DFT results

We ran r²SCAN+rVV10 on the etch step (*Si)2SiCl2 + Br(g) → (*Si)SiBrCl2 + *Si• (Br• breaking the Si-Si back bond; once the site has reacted with 1 Cl2) on mono-Cl-terminated Si(100)-(2×1) (one Cl bonded to each dimer atom) (1.18 nm² cell) (remark: includes the strain of a crowded layer; the path was followed in a higher electronic state) and found that its length of the new Si-Br bond in the product is 2.22 Å.